DFT results

Formula; Case; Theory; Remark; Result
amorphous InGaZn₄O₇ capped with amorphous Al₂O₃; "Ga atom (bonded to 4 O at 1.82 to 1.86 Å; 2.9 Å from the defect's centre; 0.5 Å into the amorphous InGaZn4O7 from the interface) at interstitial O (charge 0; 0.3 Å into the amorphous Al2O3 from the interface) in a stack"; r2SCAN ΔSCF on HSE06 geometries; "atoms' shifts narrowly missed their lab check; one small model of the interface"; change in the same atom's Ga 2p binding energy on introducing the defect 0.00 eV
amorphous ternary oxide containing indium and gallium in a mole ratio of 1 to 5; "Ga atom (neighbours O at 1.83, 1.90, 2.12 and 2.23 Å; H at 1.58 Å; nearest metal Ga at 2.86 Å; 1.58 Å from the defect) at an O vacancy holding one H (charge +1; as H on metal; the missing O was bonded to 3 Ga; nearest metals Ga at 2.0 Å, Ga at 2.1 Å, Ga at 2.2 Å, In at 3.5 Å and In at 3.7 Å)"; LAK ΔSCF on r2SCAN geometries; "not checked against measurements; a learned potential made the glass; without the cell's charged background, about 0.2 eV higher per unit of positive charge"; ΔEB(Ga 2p) with respect to the pristine-film Ga average 0.17 eV